First-principles data

Crystal, System, Method, Remark, Result
the aqueous equilibrium [MoO4]²⁻ + C6H6O ⇌ [MoO3(C6H5O)(OH)]²⁻, "ligand, in any protonation state: phenolate", ωB97M-V/SMD//B3LYP-D4 with 12 explicit outer waters, "not checked against measurements, and ωB97M-V/SMD's mean absolute error on binding constants is 1.8 log units", log10 of the equilibrium constant at 25 °C -8.5; standard Gibbs energy of reaction at 25 °C 48.4 kJ/mol
formation of [B(C3H3O4)(OH)2(H2O)] from [B(OH)3] and C3H4O4 in aqueous solution, "ligand, in any protonation state: malonate", r²SCAN-D4/SMD//B3LYP-D4 with 12 explicit outer waters, "not checked against measurements, and ωB97M-V/SMD's mean absolute error on binding constants is 1.8 log units", log10 of the equilibrium constant at 25 °C -3.5
formation of [Si(C3H4O3)(OH)3]⁻ and H2O from [SiO(OH)3]⁻ and C3H6O3 in aqueous media, "ligand, in any protonation state: L-lactate", ωB97M-V/SMD//B3LYP-D4 with 12 explicit outer waters, "not checked against measurements, and ωB97M-V/SMD's mean absolute error on binding constants is 1.8 log units", log10 of the equilibrium constant at 25 °C 6.2; standard Gibbs energy of reaction at 25 °C -35.6 kJ/mol
ligand-exchange equilibrium [Si(H3SiO4)(OH)3] + H4SiO4 ⇌ [Si(H3SiO4)2(OH)2] + H2O in water, "ligand, in any protonation state: silicate", PBE0-D3(BJ)/SMD//B3LYP-D4 with 12 explicit outer waters, "not checked against measurements, and ωB97M-V/SMD's mean absolute error on binding constants is 1.8 log units; a structure keeps a stray imaginary mode", log10 of the equilibrium constant at 25 °C 0.6
formation of [Ta(O2)3(H2O)2]⁻ and H2O from [Ta(O2)2(OH)2(H2O)]⁻ and H2O2 in aqueous media, "ligand, in any protonation state: peroxide", LC-ωPBE-D3(BJ)/SMD//B3LYP-D4 with no outer waters, "not checked against measurements, and ωB97M-V/SMD's mean absolute error on binding constants is 8.1 log units", log10 of the equilibrium constant at 25 °C -2.1
aqueous equilibrium [GeCl(OH)3] + Cl⁻ + H⁺ ⇌ [GeCl2(OH)2(H2O)], -, ωB97M-V/C-PCM//B3LYP-D4 with no outer waters and a literature proton hydration energy, "not checked against measurements, and ωB97M-V/SMD's mean absolute error on binding constants is 8.1 log units", log10 of the equilibrium constant at 25 °C -4.6
formation of [MoO2(C6H5O)(OH)(H2O)2] from [MoO2(OH)2(H2O)] and C6H6O in aqueous solution, "ligand, in any protonation state: phenolate", PBE0-D3(BJ)/SMD//B3LYP-D4 with 12 explicit outer waters, "not checked against measurements, and ωB97M-V/SMD's mean absolute error on binding constants is 1.8 log units", log10 of the equilibrium constant at 25 °C 0.7
complexation of aqueous Hf(OH)4(H2O)2 by C2H8O7P2 to form Hf(C2H5O7P2)(OH)(H2O)3 plus 2 H2O, "ligand, in any protonation state: 1-hydroxyethane-1,1-diphosphonate", r²SCAN-D4/SMD//B3LYP-D4 with 12 explicit outer waters, "not checked against measurements, and ωB97M-V/SMD's mean absolute error on binding constants is 1.8 log units", log10 of the equilibrium constant at 25 °C 13.5
"aqueous conversion of TaO(OH)3(H2O)2, C2F3O2⁻ and H⁺ into Ta(C2F3O2)(OH)4(H2O) plus H2O", "ligand, in any protonation state: trifluoroacetate", DLPNO-CCSD(T)/CBS//B3LYP-D4 plus ωB97M-V/SMD solvation with no outer waters and a literature proton hydration energy, "not checked against measurements, and ωB97M-V/SMD's mean absolute error on binding constants is 8.1 log units", log10 of the equilibrium constant at 25 °C 2.4
the aqueous equilibrium [ZrF3(OH)(H2O)4] + HF ⇌ [ZrF4(H2O)4] + H2O, -, PBE0-D3(BJ)/SMD//B3LYP-D4 with no outer waters, "not checked against measurements, and ωB97M-V/SMD's mean absolute error on binding constants is 8.1 log units", log10 of the equilibrium constant at 25 °C 10.2
[HfCl2(OH)4]2- + Cl- + H+ = [HfCl3(OH)3]2- + H2O (aqueous), -, PBE0-D3(BJ)/SMD//B3LYP-D4 with 12 explicit outer waters, "not checked against measurements, and ωB97M-V/SMD's mean absolute error on binding constants is 1.8 log units", log10 of the equilibrium constant at 25 °C 1.8
ligand-exchange equilibrium [SnF2(OH)2(H2O)2] + HF ⇌ [SnF3(OH)(H2O)2] + H2O in water, -, DLPNO-CCSD(T)/CBS//B3LYP-D4 plus ωB97M-V/SMD solvation with no outer waters, "not checked against measurements, and ωB97M-V/SMD's mean absolute error on binding constants is 8.1 log units", log10 of the equilibrium constant at 25 °C 5.9
the aqueous equilibrium [WO2(OH)2(H2O)2] + C6H6O ⇌ [WO2(C6H5O)(OH)(H2O)2] + H2O, "ligand, in any protonation state: phenolate", LC-ωPBE-D3(BJ)/SMD//B3LYP-D4 with no outer waters, "not checked against measurements, and ωB97M-V/SMD's mean absolute error on binding constants is 8.1 log units", log10 of the equilibrium constant at 25 °C -1.5
solution-phase equilibrium H4SiO4 + [Hf(OH)2(H2O)6]²⁺ ⇌ [Hf(H3SiO4)(OH)(H2O)5]²⁺ + 2 H2O (solvent: water), "ligand, in any protonation state: silicate", r²SCAN-D4/SMD//B3LYP-D4 with 12 explicit outer waters, "not checked against measurements, and ωB97M-V/SMD's mean absolute error on binding constants is 1.8 log units", log10 of the equilibrium constant at 25 °C 1.7
formation of [Si(C2H3O2)2(OH)2(H2O)] from [Si(C2H3O2)(OH)3] and C2H4O2 in aqueous solution, "ligand, in any protonation state: acetate", ωB97M-V/SMD//B3LYP-D4 with 12 explicit outer waters, "not checked against measurements, and ωB97M-V/SMD's mean absolute error on binding constants is 1.8 log units", log10 of the equilibrium constant at 25 °C -8.2; standard Gibbs energy of reaction at 25 °C 46.9 kJ/mol
formation of [Zr(H3SiO4)(OH)(H2O)6]²⁺ from [Zr(OH)2(H2O)6]²⁺ and H4SiO4 in aqueous solution with release of H2O, "ligand, in any protonation state: silicate", r²SCAN-D4/SMD//B3LYP-D4 with no outer waters, "not checked against measurements, and ωB97M-V/SMD's mean absolute error on binding constants is 8.1 log units", log10 of the equilibrium constant at 25 °C 1.8
ligand-exchange equilibrium [Zr(OH)4(H2O)2] + NH2OH ⇌ [Zr(NH2O)(OH)3(H2O)2] + H2O in water, "ligand, in any protonation state: hydroxylamine", r²SCAN-D4/SMD//B3LYP-D4 with 12 explicit outer waters, "not checked against measurements, and ωB97M-V/SMD's mean absolute error on binding constants is 1.8 log units", log10 of the equilibrium constant at 25 °C 3.8
reaction of [VO2Cl(H2O)3] with H⁺ and Cl⁻ in water to give [VOCl2(OH)(H2O)2] and H2O, -, DLPNO-CCSD(T)/CBS//B3LYP-D4 plus ωB97M-V/SMD solvation with no outer waters and a literature proton hydration energy, "not checked against measurements, and ωB97M-V/SMD's mean absolute error on binding constants is 8.1 log units", log10 of the equilibrium constant at 25 °C 1.4
the aqueous equilibrium [Zr(OH)4(H2O)2] + Cl⁻ + H⁺ ⇌ [ZrCl(OH)3(H2O)2] + H2O, -, PBE0-D3(BJ)/SMD//B3LYP-D4 with no outer waters and a literature proton hydration energy, "not checked against measurements, and ωB97M-V/SMD's mean absolute error on binding constants is 8.1 log units", log10 of the equilibrium constant at 25 °C 12.9
formation of [VOF4(H2O)]⁻ and H2O from [VOF3(OH)(H2O)]⁻ and HF in aqueous media, -, PBE0-D3(BJ)/SMD//B3LYP-D4 with 12 explicit outer waters, "not checked against measurements, and ωB97M-V/SMD's mean absolute error on binding constants is 1.8 log units", log10 of the equilibrium constant at 25 °C 3.5
the aqueous equilibrium [MoOF3(OH)(H2O)]⁻ + HF ⇌ [MoOF4(H2O)]⁻ + H2O, -, ωB97M-V/C-PCM//B3LYP-D4 with no outer waters, "not checked against measurements, and ωB97M-V/SMD's mean absolute error on binding constants is 8.1 log units", log10 of the equilibrium constant at 25 °C 6.7
the aqueous equilibrium [Sb(OH)3] + C2H8O7P2 ⇌ [Sb(C2H6O7P2)(OH)(H2O)] + H2O, "ligand, in any protonation state: 1-hydroxyethane-1,1-diphosphonate", LC-ωPBE-D3(BJ)/SMD//B3LYP-D4 with no outer waters, "not checked against measurements, and ωB97M-V/SMD's mean absolute error on binding constants is 8.1 log units", log10 of the equilibrium constant at 25 °C 7.8
ligand-exchange equilibrium [Ti(OH)4(H2O)2] + C7H6O2 ⇌ [Ti(C7H5O2)(OH)3(H2O)2] + H2O in water, "ligand, in any protonation state: benzoate", LC-ωPBE-D3(BJ)/SMD//B3LYP-D4 with no outer waters, "not checked against measurements, and ωB97M-V/SMD's mean absolute error on binding constants is 8.1 log units", log10 of the equilibrium constant at 25 °C 5.8
aqueous ligand exchange reaction [MoO4]²⁻ + C6H8O7 → [MoO2(C6H5O7)(OH)]²⁻ + H2O, "ligand, in any protonation state: citrate", LC-ωPBE-D3(BJ)/SMD//B3LYP-D4 with no outer waters, "not checked against measurements, and ωB97M-V/SMD's mean absolute error on binding constants is 8.1 log units", log10 of the equilibrium constant at 25 °C 15.6
formation of [SiF3(OH)(H2O)2] from [SiF2(OH)2(H2O)] and HF in aqueous solution, -, ωB97M-V/SMD//B3LYP-D4 with 12 explicit outer waters, "not checked against measurements, and ωB97M-V/SMD's mean absolute error on binding constants is 1.8 log units", log10 of the equilibrium constant at 25 °C 4.1; standard Gibbs energy of reaction at 25 °C -23.3 kJ/mol
complexation of aqueous Ti(OH)4(H2O)2 by C6H9NO6 to form Ti(C6H6NO6)(OH)(H2O) plus 4 H2O, "ligand, in any protonation state: nitrilotriacetate", LC-ωPBE-D3(BJ)/SMD//B3LYP-D4 with no outer waters, "not checked against measurements, and ωB97M-V/SMD's mean absolute error on binding constants is 8.1 log units", log10 of the equilibrium constant at 25 °C 22.1
the aqueous equilibrium [Hf(OH)4(H2O)2] + Br⁻ + H⁺ ⇌ [HfBr(OH)3(H2O)2] + H2O, -, ωB97M-V/SMD//B3LYP-D4 with 12 explicit outer waters plus a DLPNO-CCSD(T) correction found without them, "not checked against measurements, and ωB97M-V/SMD's mean absolute error on binding constants is 1.8 log units; a species may have a lower form", log10 of the equilibrium constant at 25 °C 1.8
aqueous ligand exchange reaction [HfF(OH)5]²⁻ + HF → [HfF2(OH)4]²⁻ + H2O, -, r²SCAN-D4/SMD//B3LYP-D4 with 12 explicit outer waters, "not checked against measurements, and ωB97M-V/SMD's mean absolute error on binding constants is 1.8 log units", log10 of the equilibrium constant at 25 °C 6.6
the aqueous equilibrium [Sn(HO2)2(OH)4]²⁻ + H2O2 ⇌ [Sn(HO2)3(OH)3]²⁻ + H2O, "ligand, in any protonation state: peroxide", DLPNO-CCSD(T)/CBS//B3LYP-D4 plus ωB97M-V/SMD solvation with no outer waters, "not checked against measurements, and ωB97M-V/SMD's mean absolute error on binding constants is 8.1 log units", log10 of the equilibrium constant at 25 °C 0.5
the aqueous equilibrium [NbO(OH)3(H2O)2] + C6H6O2 ⇌ [NbO(C6H5O2)(OH)2(H2O)] + 2 H2O, "ligand, in any protonation state: catecholate", ωB97M-V/SMD//B3LYP-D4 with 12 explicit outer waters plus a DLPNO-CCSD(T) correction found without them, "not checked against measurements, and ωB97M-V/SMD's mean absolute error on binding constants is 1.8 log units", log10 of the equilibrium constant at 25 °C 5.2
complexation of aqueous Zr(OH)4(H2O)2 by C2H5NO2 to form Zr(C2H4NO2)(OH)3(H2O) plus 2 H2O, "ligand, in any protonation state: acetohydroxamate", PBE0-D3(BJ)/SMD//B3LYP-D4 with 12 explicit outer waters, "not checked against measurements, and ωB97M-V/SMD's mean absolute error on binding constants is 1.8 log units", log10 of the equilibrium constant at 25 °C 8.7
the aqueous equilibrium [Hf(OH)6]²⁻ + C6H6O2 ⇌ [Hf(C6H4O2)(OH)4]²⁻ + 2 H2O, "ligand, in any protonation state: catecholate", r²SCAN-D4/SMD//B3LYP-D4 with 12 explicit outer waters, "not checked against measurements, and ωB97M-V/SMD's mean absolute error on binding constants is 1.8 log units; a structure keeps a stray imaginary mode", log10 of the equilibrium constant at 25 °C 9.7